DFT results

1. reaction TiI4(a) → TiI3(a) + I(a) on Al-terminated γ-TiAl(110): r2SCAN+rVV10//rev-vdW-DF2 (remark: this method puts whole depositions too far uphill; the energy of spin polarization is rev-vdW-DF2's; an adsorbed state has a lower form, perhaps behind a barrier; the slab's lower magnetic state isn't used) reaction energy E<sub>rxn</sub>, non-interacting separate adsorbates -1.61 eV
2. loss of one H atom from adsorbed CH<sub>2</sub>CC to the Al/Ir-terminated IrAl(110) surface, leaving CHCC* and H*: r2SCAN+rVV10//rev-vdW-DF2 (remark: not checked against measurements) reaction energy E<sub>rxn</sub>, non-interacting separate adsorbates 0.66 eV
3. the reaction HCN* → CN* + H* on Cu(111): r2SCAN+rVV10//rev-vdW-DF2 (remark: not checked against measurements) reaction energy E<sub>rxn</sub>, non-interacting separate adsorbates -0.55 eV
4. monolayer h-BN, etch step ClF3(g) → ClF2 (near the surface, with no covalent bond to it) + F (on 1 B), where the ClF2 is held as an anion (ClF3 breaking its Cl-F bond), periodic slab with a lateral area of 1.35 nm²: HSE06-D3(BJ)//r2SCAN+rVV10 (remark: not checked against measurements; its electronic state is in doubt) product energy relative to the separated reactants 0.67 eV
5. reaction Al(hfac)Cl* → Al(hfac)* + Cl* on Al-terminated θ-CuAl2(001), hfac: hexafluoroacetylacetonate: RPBE//rev-vdW-DF2 (remark: this method puts whole depositions too far uphill) reaction energy E<sub>rxn</sub>, non-interacting separate adsorbates 0.81 eV
6. the reaction CO2* → CO* + O* on Mo(321): RPBE//rev-vdW-DF2 (remark: not checked against measurements) reaction energy E<sub>rxn</sub>, non-interacting separate adsorbates -1.24 eV
7. H<sub>2</sub>(ads) + I(ads) → HI(ads) + H(ads) on Si-terminated Mo<sub>3</sub>Si(110): rev-vdW-DF2 (remark: not checked against measurements) reaction energy E<sub>rxn</sub>, non-interacting separate adsorbates 1.18 eV
8. the reaction CHCCHCHC* → CHCCH* + CHC* on N-terminated ε-TaN(10-11): RPBE//rev-vdW-DF2 (remark: not checked against measurements) reaction energy E<sub>rxn</sub>, non-interacting separate adsorbates -0.15 eV
9. the reaction hfac* + H2O* → Hhfac* + OH* on Rh(211), Hhfac: hexafluoroacetylacetone (enol), hfac: hexafluoroacetylacetonate: optB88-vdW//rev-vdW-DF2 (remark: not checked against measurements) reaction energy E<sub>rxn</sub>, non-interacting separate adsorbates -0.37 eV
10. otherwise clean Si<sub>0.25</sub>Ge<sub>0.75</sub>(001)-(2×1) strained to the Si lattice constant (−3.0%), reaction Cl* + H* → HCl(g) (recombinative desorption) at the two atoms of one dimer (Si-Cl and Si-H), 2.36 nm² slab cell: rev-vdW-DF2//r2SCAN+rVV10 (remark: not checked against measurements; one random arrangement of the alloy) ΔE to the non-interacting products (reaction energy) 2.52 eV, surface reaction energy excluding product desorption 2.14 eV, E<sub>des</sub> of the gaseous product 0.38 eV
11. dissociation of adsorbed SiHF<sub>3</sub> into adsorbed SiF<sub>3</sub> and H on Ir(111): optB88-vdW//rev-vdW-DF2 (remark: not checked against measurements) reaction energy E<sub>rxn</sub>, non-interacting separate adsorbates -1.44 eV
12. hydroxylated m-ZrO<sub>2</sub>(-111) with 4.5 bridging OH/nm², reaction O-H* + HfCp2Cl2 → O-Hf(C5H5)Cl2* + CpH (HfCp2Cl2 = dichlorobis(cyclopentadienyl)hafnium), lateral cell area: 1.33 nm²: r2SCAN+rVV10 (remark: not checked against measurements; other bonds change too) reaction energy to the fully separated products, referenced to the separated reactants -1.73 eV